First-principles data

CH₂CHCCH adsorbed on the Mo(111) surface | detailed balance with unit sticking on rev-vdW-DF2 (remark: this method missed its lab check on binding energies) | log10 of the desorption rate constant in s⁻¹ (200 °C): -24.8 | log10 of the desorption rate constant in s⁻¹ (300 °C): -17.1 | log10 of the desorption rate constant in s⁻¹ (400 °C): -11.8
TiCl₄ on the Si/Ti-terminated C54 TiSi₂(131) surface (a < b < c setting) | detailed balance with unit sticking on r2SCAN+rVV10//rev-vdW-DF2 (remark: the same calculation in rev-vdW-DF2 missed its lab check on binding energies) | log10 of the desorption rate constant in s⁻¹ (200 °C): -19.1 | log10 of the desorption rate constant in s⁻¹ (300 °C): -12.8 | log10 of the desorption rate constant in s⁻¹ (400 °C): -8.4
CH₃CH₂NHCH₃ adsorbed on the Ru(0001) surface | detailed balance with unit sticking on r2SCAN+rVV10//rev-vdW-DF2 (remark: the same calculation in rev-vdW-DF2 missed its lab check on binding energies) | log10 of the desorption rate constant in s⁻¹ (200 °C): 0.7 | log10 of the desorption rate constant in s⁻¹ (300 °C): 3.6 | log10 of the desorption rate constant in s⁻¹ (400 °C): 5.5
SiCl3I adsorbed on Si-terminated tetragonal MoSi2(112) | detailed balance with unit sticking on rev-vdW-DF2 (remark: this method missed its lab check on binding energies) | log10 of the desorption rate constant in s⁻¹ (200 °C): 11.8 | log10 of the desorption rate constant in s⁻¹ (300 °C): 12.5 | log10 of the desorption rate constant in s⁻¹ (400 °C): 13.0
surface-bound Zn(C₂H₅)(acac) on Ir(111), acac: acetylacetonate | detailed balance with unit sticking on rev-vdW-DF2 (remark: this method missed its lab check on binding energies) | log10 of the desorption rate constant in s⁻¹ (200 °C): -6.4 | log10 of the desorption rate constant in s⁻¹ (300 °C): -1.7 | log10 of the desorption rate constant in s⁻¹ (400 °C): 1.6
SiH₂I₂ on the Si-terminated IrSi(011) surface (axes b < a < c) | detailed balance with unit sticking on r2SCAN+rVV10//rev-vdW-DF2 (remark: the same calculation in rev-vdW-DF2 missed its lab check on binding energies; some starts fell apart, so it may be short-lived) | log10 of the desorption rate constant in s⁻¹ (200 °C): 8.1 | log10 of the desorption rate constant in s⁻¹ (300 °C): 9.5 | log10 of the desorption rate constant in s⁻¹ (400 °C): 10.5
CH₃CH₂NHCH₃(ads) on NiSi(111) with Ni/Si termination | detailed balance with unit sticking on RPBE//rev-vdW-DF2 (remark: the same calculation in rev-vdW-DF2 missed its lab check on binding energies) | log10 of the desorption rate constant in s⁻¹ (200 °C): 11.3 | log10 of the desorption rate constant in s⁻¹ (300 °C): 12.3 | log10 of the desorption rate constant in s⁻¹ (400 °C): 12.9
Pt(MeCp)(CH3)3 adsorbed on Si-terminated PtSi(011) (axes b < a < c) | detailed balance with unit sticking on optB88-vdW//rev-vdW-DF2 (remark: the same calculation in rev-vdW-DF2 missed its lab check on binding energies) | log10 of the desorption rate constant in s⁻¹ (200 °C): 7.0 | log10 of the desorption rate constant in s⁻¹ (300 °C): 8.9 | log10 of the desorption rate constant in s⁻¹ (400 °C): 10.2